formula & theory & result \\
\hline
atomic oxygen on a -2.5% strained Co(0001) surface & the mean of r2SCAN and BEEF-vdW & adsorption energy of atomic oxygen at 1/4 monolayer coverage -2.46 eV; incremental adsorption energy of O from 1/4 to 1/2 ML coverage -1.47 eV; differential O adsorption energy from 1/2 to 1 ML -0.52 eV; swap energy of the two topmost layers of the oxygen-covered surface 0.00 eV per atom \\
O on 2 ML Ni/Co(0001) & the mean of r2SCAN and BEEF-vdW & adsorption energy of atomic oxygen at 1/4 monolayer coverage -2.51 eV; swap energy of the two topmost layers of the oxygen-covered surface 0.00 eV per atom \\
atomic oxygen on a +1% strained Zr(0001) surface & the mean of r2SCAN and BEEF-vdW & adsorption energy of atomic oxygen at 1/4 monolayer coverage -6.08 eV; work function change at 1/4 ML -0.18 eV; swap energy of the two topmost layers of the oxygen-covered surface 0.00 eV per atom \\
atomic oxygen on a +0.5% strained Os(0001) surface & the mean of r2SCAN and BEEF-vdW & adsorption energy of atomic oxygen at 1/4 monolayer coverage -2.59 eV; incremental adsorption energy of O from 1/4 to 1/2 ML coverage -2.08 eV; differential O adsorption energy from 1/2 to 1 ML -1.48 eV; work function change at 1/4 ML 0.01 eV; perpendicular O–substrate stretch at θ = 1/4 ML 504 cm⁻¹; swap energy of the two topmost layers of the oxygen-covered surface 0.00 eV per atom \\
atomic oxygen on a +6% strained Mo(110) surface & PET-MAD (a learned potential) & adsorption energy of atomic oxygen at 1/4 monolayer coverage -5.07 eV; incremental adsorption energy of O from 1/4 to 1/2 ML coverage -4.90 eV; differential O adsorption energy from 1/2 to 1 ML -4.36 eV; perpendicular O–substrate stretch at θ = 1/4 ML 426 cm⁻¹ \\
oxygen adlayer on an Ir(111) slab at +4% strain with the second metal layer replaced by Os & r2SCAN (our DFT code) & adsorption energy of atomic oxygen at 1/4 monolayer coverage -1.68 eV; incremental adsorption energy of O from 1/4 to 1/2 ML coverage -1.26 eV \\
oxygen on a monolayer of Os on Au(111) at -3% strain & r2SCAN (VASP, free layers: 2, k points: 12, layers: 4) & adsorption energy of atomic oxygen at 1/4 monolayer coverage -3.61 eV \\
oxygen adlayer on an Al(111) slab at +2% strain with the second metal layer replaced by Ag & r2SCAN (VASP, free layers: 3, k points: 12, layers: 7) & adsorption energy of atomic oxygen at 1/4 monolayer coverage -4.57 eV; incremental adsorption energy of O from 1/4 to 1/2 ML coverage -4.97 eV \\
oxygen adlayer on a Pt(111) slab at -1% strain with the second metal layer replaced by Cu & RPA (VASP, free layers: 2, layers: 4) & adsorption energy of atomic oxygen at 1/4 monolayer coverage -0.74 eV; incremental adsorption energy of O from 1/4 to 1/2 ML coverage -0.09 eV \\
adsorbed oxygen on a single-layer Rh skin on Ag(111) (slab strained by -3%) & the mean of r2SCAN and BEEF-vdW & adsorption energy of atomic oxygen at 1/4 monolayer coverage -2.73 eV; work function change at 1/4 ML 0.22 eV; swap energy of the two topmost layers of the oxygen-covered surface 0.84 eV per atom \\
chemisorbed oxygen on two monolayers of Co on Cu(111) at -4% strain & the mean of r2SCAN and BEEF-vdW & adsorption energy of atomic oxygen at 1/4 monolayer coverage -2.42 eV; incremental adsorption energy of O from 1/4 to 1/2 ML coverage -1.62 eV; swap energy of the two topmost layers of the oxygen-covered surface 0.00 eV per atom \\
atomic oxygen on a +3% strained Ru(0001) surface & BEEF-vdW (VASP, free layers: 2, k points: 12, layers: 4) & adsorption energy of atomic oxygen at 1/4 monolayer coverage -2.88 eV \\
oxygen on a monolayer of Tc on Ir(111) at +4% strain & HSE06 (our DFT code, free layers: 3, k points: 12, layers: 6) & adsorption energy of atomic oxygen at 1/4 monolayer coverage -4.14 eV; incremental adsorption energy of O from 1/4 to 1/2 ML coverage -3.59 eV; work function change at 1/4 ML 0.06 eV \\
oxygen adlayer on a Ni(111) slab at +1% strain with the second metal layer replaced by Cu & the mean of r2SCAN and BEEF-vdW & adsorption energy of atomic oxygen at 1/4 monolayer coverage -2.62 eV; incremental adsorption energy of O from 1/4 to 1/2 ML coverage -1.60 eV; swap energy of the two topmost layers of the oxygen-covered surface 0.40 eV per atom \\
oxygen adsorbed on a single atomic layer of aluminum over osmium on iridium (111) subjected to +1% strain & BEEF-vdW (VASP, free layers: 2, k points: 12, layers: 4, spin orbit: False) & adsorption energy of atomic oxygen at 1/4 monolayer coverage -4.68 eV; perpendicular O–substrate stretch at θ = 1/4 ML 464 cm⁻¹ \\
oxygen on a monolayer of Mo on Rh on Ir(111) at +0.8% strain & r2SCAN (VASP, four layers) & adsorption energy of atomic oxygen at 1/4 monolayer coverage -4.45 eV; work function change at 1/4 ML -0.23 eV \\
oxygen adlayer on a Pd(111) slab at -3% strain with the second metal layer replaced by Pt & the mean of r2SCAN and BEEF-vdW & adsorption energy of atomic oxygen at 1/4 monolayer coverage -1.14 eV; incremental adsorption energy of O from 1/4 to 1/2 ML coverage -0.34 eV; swap energy of the two topmost layers of the oxygen-covered surface 0.083 eV per atom \\
adsorbed oxygen on a single-layer Au skin on Ag(111) (slab strained by -2%) & the mean of r2SCAN and BEEF-vdW & adsorption energy of atomic oxygen at 1/4 monolayer coverage 0.35 eV; work function change at 1/4 ML 0.88 eV; swap energy of the two topmost layers of the oxygen-covered surface -0.16 eV per atom \\
oxygen adsorbed on a single atomic layer of platinum over rhodium on ruthenium (0001) subjected to +3.5% strain & the mean of r2SCAN and BEEF-vdW & adsorption energy of atomic oxygen at 1/4 monolayer coverage -0.76 eV; incremental adsorption energy of O from 1/4 to 1/2 ML coverage -0.4 eV; swap energy of the two topmost layers of the oxygen-covered surface -0.25 eV per atom \\
oxygen adlayer on a Re(0001) slab at +2% strain with the second metal layer replaced by Ru & BEEF-vdW (VASP, free layers: 3, k points: 12, layers: 7) & adsorption energy of atomic oxygen at 1/4 monolayer coverage -3.49 eV; incremental adsorption energy of O from 1/4 to 1/2 ML coverage -3.40 eV; differential O adsorption energy from 1/2 to 1 ML -3.00 eV \\
oxygen on Al_ML/Ag/Au(111) & RPA (VASP, free layers: 2, k points: 16, layers: 4) & adsorption energy of atomic oxygen at 1/4 monolayer coverage -4.37 eV \\
oxygen adlayer on an Y(0001) slab at -2% strain with the second metal layer replaced by Sc & the mean of r2SCAN and BEEF-vdW & adsorption energy of atomic oxygen at 1/4 monolayer coverage -6.21 eV; swap energy of the two topmost layers of the oxygen-covered surface -0.15 eV per atom \\
O-covered Ir(111) & HSE06 (our DFT code, free layers: 2, k points: 12, layers: 7, spin orbit: False) & adsorption energy of atomic oxygen at 1/4 monolayer coverage -1.61 eV \\